RbKAl2F8 (space group Cmmm) | PET-MAD-S 1.6 (machine-learned potential) (remark: doubtful: the cell and its end members may not have kept one structure) | mixing energy relative to KAlF4 and RbAlF4 in the P4/mbm structure: 1.652 meV per atom